First-principles data

orthorhombic Mg3Zn2Ga3 in Cmcm, orthorhombic / r2SCAN meta-GGA / interband part of Im ε(ω) at a photon energy of 0.5 eV: 96 / interband part of Im ε(ω) at a photon energy of 0.75 eV: 64 / interband part of Im ε(ω) at a photon energy of 1 eV: 48 / interband part of Im ε(ω) at a photon energy of 1.25 eV: 48 / interband part of Im ε(ω) at a photon energy of 1.5 eV: 41 / interband part of Im ε(ω) at a photon energy of 2 eV: 29
tetragonal LaNiIrAs2 in P4/nmm, tetragonal / r2SCAN meta-GGA / electronic DOS at the Fermi energy: 0.47 per eV per atom
FeNi4Al in C2/m / r2SCAN meta-GGA / average Bader volume per Fe atom: 10.4 Å^3 / average Bader volume per Ni atom: 12.8 Å^3 / average Bader volume per Al atom: 5.4 Å^3
monoclinic BaSrAuO3 in C2/m, monoclinic / r2SCAN meta-GGA / magnitude of C_Q(Sr): 42.9 MHz / highest pure quadrupole resonance frequency of strontium: 7.16 MHz
tetragonal Rh5AuIn4 in P4/mmm, tetragonal / r2SCAN meta-GGA / interband part of Im ε(ω) at a photon energy of 0.5 eV: 47 / interband part of Im ε(ω) at a photon energy of 0.75 eV: 36 / interband part of Im ε(ω) at a photon energy of 1 eV: 33 / interband part of Im ε(ω) at a photon energy of 1.25 eV: 29 / interband part of Im ε(ω) at a photon energy of 1.5 eV: 24 / interband part of Im ε(ω) at a photon energy of 2 eV: 18
orthorhombic Sc3Ni2Ga7 in Cmmm, orthorhombic / r2SCAN meta-GGA / V/N: 16.6 Å³ per atom
monoclinic Y6PtGe2Se3 in C2/m, monoclinic / r2SCAN+rVV10 / average Bader volume per Y atom: 15.8 Å^3 / average Bader volume per Pt atom: 34.3 Å^3 / average Bader volume per Ge atom: 33.9 Å^3 / average Bader volume per Se atom: 32.6 Å^3
rhombohedral SrTiF6 in R-3, rhombohedral / r2SCAN shifted to the HSE06 gap / photon energy hν at the 1 per micron onset of direct absorption: 7.32 eV / computed absorption threshold measured from the band-gap energy: 0.08 eV / photon energy hν at the 10 per micron onset of direct absorption: 7.64 eV / α_dir(589 nm): 0.00 per μm / η_max of an ideal 0.5 μm thick solar cell (direct transitions only): 0.0 %
trigonal NiPdCl6 in P-31c, trigonal / r2SCAN+U+rVV10 shifted to the HSE06 gap / zero-frequency electronic refractive index: 2.36 / electronic part of the relative permittivity (ε_el): 5.58 / refractive index n (λ = 589 nm): 2.69 / zero-frequency electronic birefringence Δn(0): 0.074 / Δn at 589 nm: 0.104 / photon energy hν at the 1 per micron onset of direct absorption: 2.55 eV
tetragonal MgV4Rh5 in P4/mmm, tetragonal / r2SCAN meta-GGA / real part ε_1 of the complex permittivity for 633 nm light: -2.5 / ε″(633 nm): 37
orthorhombic K2FeC4O4 in Fddd, orthorhombic / r2SCAN shifted to the HSE06 gap / refractive index n_a at 589 nm: 2.07 / real part of the refractive index for E ∥ b at 589 nm: 1.84 / refractive index at 589 nm for light polarized along c: 1.98
orthorhombic NaMg2(SeO3)2(OH) in Pnma, orthorhombic / r2SCAN meta-GGA / E(VB) − E(VB−1): 0.00 eV